[transition-state theory on optB88-vdW//r²SCAN+rVV10] clean Ru(0001) surface, reaction Ru(EtCp)2 → C14H17Ru* + H* (by C-H scission; Ru(EtCp)2 = bis(ethylcyclopentadienyl)ruthenium) at a full inhibitor layer of trimethylamine (bound by NMe3 → C3H8N* + ½ H2; 3.2 per nm²), 1.57 nm² surface unit cell, gas-phase pressure of 10 Pa (remark: not checked against measurements; an unconfirmed saddle; assumes that the H is carried off; with estimated vibrations): log₁₀ of the net reaction rate per surface site (s⁻¹) at 150 °C, side reactions ignored = -3.8, log₁₀ of the net reaction rate per surface site (s⁻¹) at 250 °C, side reactions ignored = -3.4, log₁₀ of the net reaction rate per surface site (s⁻¹) at 350 °C, side reactions ignored = -3.1
[transition-state theory on rev-vdW-DF2//r²SCAN+rVV10] OH-terminated a-MoO3 (4.1 OH/nm²) as a model for molybdenum native oxide, reaction O-H* + Si(nPr)(OMe)3 → O-Si(nPr)(OMe)2* + MeOH (Si(nPr)(OMe)3 = trimethoxy(propyl)silane), 1.46 nm² surface unit cell, gas-phase pressure of 10 Pa (remark: this method missed its lab check on sticking probabilities; a lower path may exist; one patch of a glass that a learned potential made): log₁₀ of the net reaction rate per surface site (s⁻¹) at 150 °C, side reactions ignored = -5.4, log₁₀ of the net reaction rate per surface site (s⁻¹) at 250 °C, side reactions ignored = -5.1, log₁₀ of the net reaction rate per surface site (s⁻¹) at 350 °C, side reactions ignored = -4.9, log₁₀ of the net reaction rate per surface site (s⁻¹) at 450 °C, side reactions ignored = -4.7
[transition-state theory on rev-vdW-DF2//r²SCAN+rVV10] clean W(110) surface, reaction Al(iBu)3 → Al(iBu)2* + iBu* (Al(iBu)3 = triisobutylaluminium), 1.48 nm² surface unit cell, gas-phase pressure of 10 Pa (remark: this method missed its lab check on sticking probabilities): log₁₀ of the net reaction rate per surface site (s⁻¹) at 150 °C, side reactions ignored = 4.3, log₁₀ of the net reaction rate per surface site (s⁻¹) at 250 °C, side reactions ignored = 4.2, log₁₀ of the net reaction rate per surface site (s⁻¹) at 350 °C, side reactions ignored = 4.2, log₁₀ of the net reaction rate per surface site (s⁻¹) at 450 °C, side reactions ignored = 4.1
[transition-state theory on rev-vdW-DF2//r²SCAN+rVV10] amorphous Si3N4 with 4.3×10¹⁴ cm⁻² NH2 and 4.3×10¹⁴ cm⁻² NH, reaction N-H* + MoO2Cl2 → N-MoO2Cl* + HCl at a full inhibitor layer of hexafluoroacetylacetone (enol) (bound by Hhfac + NH2* → C5HO2F6* + NH3; 1.7 per nm²), 1.16 nm² surface unit cell, gas-phase pressure of 10 Pa (remark: not checked against measurements; its edge-sharing tetrahedra may be unusually reactive; one patch of a glass that a learned potential made; the slab has a lower form; with estimated vibrations): log₁₀ of the net reaction rate per surface site (s⁻¹) at 250 °C, side reactions ignored = -8.2, log₁₀ of the net reaction rate per surface site (s⁻¹) at 400 °C, side reactions ignored = -6.6, log₁₀ of the net reaction rate per surface site (s⁻¹) at 550 °C, side reactions ignored = -5.6
[transition-state theory on r²SCAN+rVV10] amorphous HfO2 film surface with an areal OH density of 6.7/nm², reaction O-H* + MoCl5 → O-MoCl4* + HCl at a full inhibitor layer of bis(dimethylamino)dimethylsilane (bound by SiMe2(NMe2)2 + H* → SiC4H12N* + C2H7N; 1.7 per nm²), 1.19 nm² surface unit cell, gas-phase pressure of 10 Pa (remark: not checked against measurements; from a constrained structure, not a true saddle; includes a rearrangement of the surface; one patch of a glass that a learned potential made; with estimated vibrations): log₁₀ of the net reaction rate per surface site (s⁻¹) at 250 °C, side reactions ignored = 2.1, log₁₀ of the net reaction rate per surface site (s⁻¹) at 400 °C, side reactions ignored = 1.6, log₁₀ of the net reaction rate per surface site (s⁻¹) at 550 °C, side reactions ignored = 1.1
[transition-state theory on optB88-vdW//r²SCAN+rVV10] amorphous SiO2 film surface with an areal OH density of 4.1/nm², reaction WCl5 → WCl4* + Cl*, 1.45 nm² surface unit cell, gas-phase pressure of 10 Pa (remark: r2SCAN+rVV10 missed its lab check on sticking probabilities; one patch of a glass that a learned potential made; the slab has a lower form; with estimated vibrations): log₁₀ of the net reaction rate per surface site (s⁻¹) at 150 °C, side reactions ignored = -21.8, log₁₀ of the net reaction rate per surface site (s⁻¹) at 250 °C, side reactions ignored = -17.7, log₁₀ of the net reaction rate per surface site (s⁻¹) at 350 °C, side reactions ignored = -14.9, log₁₀ of the net reaction rate per surface site (s⁻¹) at 450 °C, side reactions ignored = -12.9
[transition-state theory on r²SCAN+rVV10] 2×1-reconstructed Si(100) with both atoms of each dimer terminated by one H apiece, reaction Si-H* + MoCl5 → Si-MoCl4* + HCl at a full inhibitor layer of butylphosphonic acid (bound by BuPO3H2 + H* → PC4H10O3* + H2; 5.1 per nm²), 1.18 nm² surface unit cell, gas-phase pressure of 10 Pa (remark: not checked against measurements; a surface atom is drawn up, over an unknown barrier; from a constrained structure, not a true saddle; its electronic state is in doubt; other bonds change too; the final products' energy is unknown; with estimated vibrations): log₁₀ of the net reaction rate per surface site (s⁻¹) at 250 °C, side reactions ignored = -33.4, log₁₀ of the net reaction rate per surface site (s⁻¹) at 400 °C, side reactions ignored = -25.9, log₁₀ of the net reaction rate per surface site (s⁻¹) at 550 °C, side reactions ignored = -21.2
[transition-state theory on rev-vdW-DF2//r²SCAN+rVV10] amorphous Ta2O5 with 4.7 OH per nm², reaction C2H3O2* + H2O → AcOH + OH* at a full inhibitor layer of acetic acid (bound by AcOH + OH* → C2H3O2* + H2O; 3.9 per nm²), 1.27 nm² cell, gas at 10 Pa (remark: r2SCAN+rVV10 missed its lab check on layers' densities and losses; includes a rearrangement of the surface; one patch of a glass that a learned potential made; the loss may only thin the layer; the reference surface relaxed to a lower form; the slab has a lower form): log₁₀ of the net reaction rate per surface site (s⁻¹) at 150 °C, side reactions ignored = -0.5, log₁₀ of the net reaction rate per surface site (s⁻¹) at 250 °C, side reactions ignored = 0.5, log₁₀ of the net reaction rate per surface site (s⁻¹) at 350 °C, side reactions ignored = 1.2, log₁₀ of the net reaction rate per surface site (s⁻¹) at 450 °C, side reactions ignored = 1.7
[transition-state theory on r²SCAN+rVV10] clean (100) surface of TiN, reaction [CHO2]* + MoO2Cl2 → Cl* + [CHO2]MoO2Cl* at a full inhibitor layer of HCOOH (bound by HCOOH → CHO2* + ½ H2; 5.6 per nm²), 1.78 nm² surface unit cell, gas-phase pressure of 10 Pa (remark: not checked against measurements; from a constrained structure, not a true saddle; in the adsorbed product the ligand only bridges to the surface; the constraint may raise the top; the product can fall back, so it assumes a further step that takes 1 s; with estimated vibrations): log₁₀ of the net reaction rate per surface site (s⁻¹) at 250 °C, side reactions ignored = -12.4, log₁₀ of the net reaction rate per surface site (s⁻¹) at 400 °C, side reactions ignored = -12.8, log₁₀ of the net reaction rate per surface site (s⁻¹) at 550 °C, side reactions ignored = -13.0
[transition-state theory on optB88-vdW//r²SCAN+rVV10] amorphous WO3 with 4.1 OH/nm² (model of the native oxide on W), reaction O-H* + Hf(NMe2)4 → O-Hf(NMe2)3* + HNMe2 (Hf(NMe2)4 = tetrakis(dimethylamido)hafnium) at a full inhibitor layer of trimethoxy(propyl)silane (bound by Si(nPr)(OMe)3 + H* → SiC5H13O2* + CH4O; 2.0 per nm²), less one molecule per cell,, 1.46 nm² surface unit cell, gas-phase pressure of 10 Pa (remark: not checked against measurements; from a constrained structure, not a true saddle; one patch of a glass that a learned potential made; with estimated vibrations): log₁₀ of the net reaction rate per surface site (s⁻¹) at 150 °C, side reactions ignored = 3.3, log₁₀ of the net reaction rate per surface site (s⁻¹) at 250 °C, side reactions ignored = 2.2, log₁₀ of the net reaction rate per surface site (s⁻¹) at 350 °C, side reactions ignored = 1.0
[transition-state theory on r²SCAN+rVV10] clean Cu(111) surface, reaction Ru(tmm)(CO)3 → Ru(CO)3* + tmm* (Ru(tmm)(CO)3 = tricarbonyl(trimethylenemethane)ruthenium) at a full inhibitor layer of benzotriazole (bound by benzotriazole → C6H4N3* + ½ H2; 4.7 per nm²), 1.48 nm² surface unit cell, gas-phase pressure of 10 Pa (remark: not checked against measurements; a surface atom is drawn up, over an unknown barrier; from a constrained structure, not a true saddle; its electronic state is in doubt; the final products' energy is unknown; with estimated vibrations): log₁₀ of the net reaction rate per surface site (s⁻¹) at 150 °C, side reactions ignored = -41.6, log₁₀ of the net reaction rate per surface site (s⁻¹) at 250 °C, side reactions ignored = -33.7, log₁₀ of the net reaction rate per surface site (s⁻¹) at 350 °C, side reactions ignored = -28.4
[transition-state theory on rev-vdW-DF2//r²SCAN+rVV10] amorphous Al2O3 film surface with an areal OH density of 7.2/nm², reaction [C4H12NSi]* + Mo(MeCp)(CO)2(NO) → [C4H12NSi]Mo(MeCp)(CO)(NO)* + CO (Mo(MeCp)(CO)2(NO) = dicarbonyl(methylcyclopentadienyl)(nitrosyl)molybdenum) at a full inhibitor layer of bis(dimethylamino)dimethylsilane (bound by SiMe2(NMe2)2 + H* → SiC4H12N* + C2H7N; 1.8 per nm²), less one molecule per cell,, 1.11 nm² surface unit cell, gas-phase pressure of 10 Pa (remark: not checked against measurements; an unconfirmed saddle; one patch of a glass that a learned potential made; the slab has a lower form; with estimated vibrations): log₁₀ of the net reaction rate per surface site (s⁻¹) at 150 °C, side reactions ignored = -17.3, log₁₀ of the net reaction rate per surface site (s⁻¹) at 250 °C, side reactions ignored = -14.4, log₁₀ of the net reaction rate per surface site (s⁻¹) at 350 °C, side reactions ignored = -12.4